Calculated properties

When initially bare amorphous HfO2, after replacing 0.8 O per nm² by 2 Cl each (1.20 nm² cell) is calculated with RPBE//r2SCAN+rVV10 (remark: one patch of a glass that a learned potential made), the shift of the vacuum level from the unmodified surface, relative to the potential deep in the slab is 0.51 eV.
We ran RPBE//r2SCAN+rVV10 on H/Si(111), coverage 11.7 H nm⁻², adsorbed on the clean 2×2 adatom/rest-atom reconstruction (A = 1.53 nm² per surface cell) (remark: a rebuilt layer, which a real surface needn't reach; r2SCAN+rVV10 missed its lab check on level shifts) and found that its shift of the vacuum level from the unmodified surface, relative to the potential deep in the slab is -0.17 eV.